- hydroxylated α-cristobalite SiO2(101) with 4.9 single silanols per nm², etch step (*NH)3SiF + HCl(g) → (*NH)2SiClF + *NH2 (HCl breaking the Si-N back bond; NH in place of three of the site's O neighbours), simulation cell with a 1.63 nm² cross-section parallel to the surface: RPBE//r²SCAN+rVV10 (remark: r2SCAN+rVV10 missed its lab check on barriers; a higher saddle may lie on the way; the saddle covers only a later part of the step) reaction barrier with respect to the adsorbed reactant 0.92 eV, ETS − E_separated reactants 0.75 eV, overall activation energy, taken as the largest climb from any state to a later one 0.92 eV
- Si(111) with a full layer of H, one on each top Si atom, etch step (*Si)SiF3 + HF(g) + HF(g) → *SiH + HF(g) + SiF4(g) (HF breaking the last Si-Si back bond, with a second HF as the proton's relay; once the site has reacted with 2 HF), simulation cell with a 1.15 nm² cross-section parallel to the surface: rev-vdW-DF2//r²SCAN+rVV10 (remark: r2SCAN+rVV10 missed its lab check on barriers) reaction barrier with respect to the adsorbed reactant 1.70 eV, ETS − E_separated reactants 1.09 eV, activation energy of the reverse reaction, measured from an intermediate 3.13 eV
- bare TiN(100), reaction MoO2Cl2 → MoO2Cl* + Cl* at a full inhibitor layer of thiophene (bound by thiophene → C4H3S* + ½ H2; 3.9 per nm²), less one molecule per cell,, 1.78 nm² cell: r²SCAN+rVV10 (remark: not checked against measurements; the inhibitors move aside, over an unknown barrier) energy barrier with respect to the adsorbed state 0.80 eV
- amorphous HfO2 surface with an OH density of 6.7 nm⁻², reaction O-H* + benzaldehyde → O-(benzaldehyde·H)*, cell footprint 1.19 nm²: r²SCAN+rVV10 (remark: this method missed its lab check on barriers; one patch of a glass that a learned potential made) energy barrier with respect to the adsorbed state 1.05 eV, energy of the transition state with respect to the separated reactants -0.36 eV
- hydroxylated α-Al2O3(0001) surface (15.3 bridging OH nm⁻²), reaction O-AlEt2* + H2O → O-AlEt(OH)* + C2H6 (co-reactant's ligand exchange; following O-H* + AlEt3 → O-AlEt2* + C2H6; the grafted Al is bonded to one O and one OH of the surface), cell cross-section 1.37 nm² parallel to the surface: ωB97M-V//r²SCAN+rVV10 (remark: r2SCAN+rVV10 missed its lab check on barriers) activation energy with respect to the adsorbed reactant 0.77 eV, ETS − E(separated reactants) 0.13 eV, Ea,rev (from adsorbed products) 2.17 eV
- clean W(110) surface, reaction C6H13S* → C6H13* + S* at a full inhibitor layer of hexanethiol (bound by HexSH → C6H13S* + ½ H2; 6.1 per nm²), cell footprint 1.48 nm²: RPBE//r²SCAN+rVV10 (remark: r2SCAN+rVV10 missed its lab check on layers' densities and losses; the reference surface relaxed to a lower form) Ea 0.61 eV
- HfF4(100) with one added HfF4 unit, ligand transfer F* + SiHCl(CH3)2 → Cl* + SiHF(CH3)2, which hands Cl to the added Hf atom (originally bonded to 6 F), 1.52 nm² cell: rev-vdW-DF2//r²SCAN+rVV10 (remark: r2SCAN+rVV10 missed its lab check on barriers) reaction barrier with respect to the adsorbed reactant 0.73 eV, ETS − E_separated reactants 0.09 eV, reverse activation barrier relative to the adsorbed products 0.81 eV, overall activation barrier including product desorption (maximum energy increase from any state to a subsequent one) 0.73 eV
- fully H-covered 4H-SiC(0001) with one adatom on each top Si site, reaction Si-H* + aniline → Si-NHPh* + H2, cell footprint 0.98 nm²: optB88-vdW//r²SCAN+rVV10 (remark: r2SCAN+rVV10 missed its lab check on barriers; on the hexagonally stacked one of this polytype's two terraces) energy barrier with respect to the adsorbed state 2.15 eV, energy of the transition state with respect to the separated reactants 1.57 eV